Computed values

Task: estimate the r2SCAN on HSE06 geometries result for Ti_Hf in hafnon (hafnium silicate) (charge -1, spin 1/2, about D2d symmetry, nucleus: O with 1 Si at 1.61 Å, 1 Ti at 2.12 Å and 1 Hf at 2.20 Å, 2.12 Å from the atom with the most spin, mean of 4 alike).
Answer: quadrupolar coupling constant χ of oxygen-17 2.82 MHz and spin density integrated over the atom's Voronoi cell 0.018 electrons

Task: estimate the r²SCAN result for F diffusion along the Σ3 (111)[1-10] symmetric tilt grain boundary in fcc Ir (remark: this method missed its lab check).
Answer: migration energy of the substitutional fluorine–iridium vacancy complex along [1-10] 2.36 eV, migration energy of the substitutional fluorine–iridium vacancy complex along [11-2] 2.36 eV, migration activation energy Em of the F interstitial along [1-10] 1.25 eV and migration activation energy Em of the F interstitial along [11-2] 1.25 eV

Q: What does HISS give for a tungsten vacancy close to the a-HfO2/ML-WSe2 interface (interface 2, 3.2 Å into the single-layer WSe2, bonded to 6 Se) (remark: one site in one model; the carrier is trapped on other atoms nearby; the same calculation in HSE06 missed its lab check)?
A: The defect level (0/-1) above the valence band edge of monolayer WSe2 is 0.21 eV.

Q: What does r2SCAN on r2SCAN+rVV10 geometries give for a C atom (in C2F3O2; bonded to 2 O and C) of reacted CF3COOH (split into C2F3O2 (on Zr) and H (on O)) on pristine monoclinic ZrO2(-111) (adsorption density 0.75 nm⁻²) (remark: other products may be lower)?
A: The initial-state Bader charge of C (no core hole) is 1.78 e.